| crystal | space group | case | theory | remark | static ε$_r$ | expt. |
|---|---|---|---|---|---|---|
| ZnHgCdMg$_2$Te$_5$ | #8 | - | PBEsol | doubtful | 11.6 | - |
| Ba2LaBiO6 | C2/m | - | r2SCAN+D3(BJ)-ATM | - | 22.8 | - |
| Y$_2$CN$_2$O$_2$ | #164 | - | PBEsol | - | 11.3 | - |
| NbCs$_2$OF$_5$ | #107 | - | r²SCAN | - | 6.3 | - |
| CdLiAgSiS$_4$ | #82 | - | PBEsol | - | 8.8 | - |
| Mg2Si2P3Sb | C2 | - | r²SCAN | doubtful | 11.1 | - |
| Zn$_2$P$_2$O$_7$ | #15 | - | r²SCAN | - | 8.1 | static permittivity = 7.5 (α, ceramic, microwave frequency) |
| Rb2TlInO4 | P2/m | +1% biaxial strain in the (010) plane | r2SCAN+D3(BJ)-ATM | - | 12.1 | - |
| Li2BaSrSb2 | P-3m1 | - | PBEsol | doubtful | 26.8 | - |
| La$_2$SeSHF | #187 | 2 + 2 superlattice | PBEsol | - | 16.7 | - |
| Cs2CaCl4 | I4/mmm | - | r2SCAN+D3(BJ) | - | 7.2 | - |
| Cs$_2$SeCl$_4$Br$_2$ | #139 | +3% biaxial strain in the (001) plane, other dimensions held | PBEsol | - | 8.3 | - |
| Al4SiC4 | P63mc | +1.5% uniaxial strain along [11-20] | r²SCAN | - | 14.7 | - |
| Ca$_2$GeSiN$_4$ | #82 | - | PBEsol | - | 15.2 | - |
| ZnTlAlSe3Te | P1 | - | r²SCAN | doubtful | 13.3 | - |
| AlKS$_2$ | #40 | - | SG4 | - | 10.7 | - |